First-principles data

AlZn₂Y (P6₃/mmc), in the YPd₂Al lattice
functional: r2SCAN
incompressibility: 80 GPa

Sc₄SrBaO₈ (P3̄1m)
functional: PBEsol
incompressibility: 86 GPa

ZrMgLi₂SeS₃ (Pm)
functional: PET-MAD-S 1.6 (machine-learned potential)
incompressibility: 52 GPa

PtCoNi14 (Amm2)
functional: MACE-MPA-0 (machine-learned potential)
incompressibility: 214 GPa

C3Si3N8 (P-6)
functional: PBEsol
incompressibility: 273 GPa

InBiCl₆ (R3̄)
functional: PBEsol
incompressibility: 24 GPa

Pd₂KCs₃H₄ (Amm2)
functional: r2SCAN
incompressibility: 15 GPa

ZrV2Te4 (C2/m)
functional: PET-OMat-S (machine-learned potential)
remark: not the ground state
incompressibility: 46 GPa

rock salt InAs, in the InP lattice
functional: LDA
incompressibility: 122 GPa
experimental value: InAs (6-coordinate, Fm-3m): bulk modulus 40.6 GPa (high-pressure phase)

Sc4RhCo2Ag (R-3m)
functional: PET-OMat-S (machine-learned potential)
incompressibility: 105 GPa

RuCoTi₂Ge₂ (Pmc2₁)
functional: PET-OMat-S (machine-learned potential)
incompressibility: 162 GPa

Ag₅CrP (P4/mmm)
functional: MACE-MPA-0 (machine-learned potential)
remark: not the ground state
incompressibility: 76 GPa

Na2BrI (P4/mmm)
functional: PBEsol+D3
incompressibility: 22 GPa

Cd₃Fe₄Ge (P4/mmm)
functional: PET-OMat-S (machine-learned potential)
incompressibility: 75 GPa

K2LiAs (Cmcm)
functional: r2SCAN
incompressibility: 18 GPa

Ga₄LaCa (F4̄3m)
functional: MACE-MPA-0 (machine-learned potential)
incompressibility: 51 GPa

Co₄TiGe₃ (I4/mmm)
functional: PET-OMat-S (machine-learned potential)
incompressibility: 158 GPa

ZrBaSe₃ (I4/mcm)
functional: N12
incompressibility: 62 GPa

NiPt₂Zr₃Si₃ (P3m1)
functional: PBEsol
incompressibility: 164 GPa

VCo4Si5 (P3m1)
functional: MACE-MPA-0 (machine-learned potential)
incompressibility: 160 GPa

CoRu₇ (Fm3̄m)
functional: SevenNet-l3i5 (machine-learned potential)
incompressibility: 311 GPa

AcKCl₄ (Imma)
functional: MACE-MPA-0 (machine-learned potential)
incompressibility: 22 GPa

pyrite-type SiP2 (Pa-3)
functional: SevenNet-0 (machine-learned potential)
incompressibility: 89 GPa
experimental value: SiP2 (phase not stated): bulk modulus 128.4 GPa (298 K)

YRhC (P42/mmc)
functional: HSE06
incompressibility: 145 GPa

PrTlS₂ (R3̄m)
functional: MACE-MPA-0 (machine-learned potential)
incompressibility: 38 GPa

Ti3SnN (Cmcm)
functional: PBEsol
incompressibility: 151 GPa

AuTa₂ (C2/m), in the V₂Au lattice
functional: PBEsol
incompressibility: 432 GPa

CoSn (Pm-3m)
functional: PBEsol
incompressibility: 137 GPa

Sc₂Li₂SiS₆ (Cc)
functional: HSE06
incompressibility: 26 GPa

Zr4AgIn3 (P4/mmm)
functional: SevenNet-0 (machine-learned potential)
incompressibility: 103 GPa

Ca₄SbSe₂Cl (I4/mmm), in the Ca₄AsSe₂Cl lattice
functional: r2SCAN
incompressibility: 55 GPa

NaBa2O6I (Fm-3m)
functional: PBEsol
incompressibility: 87 GPa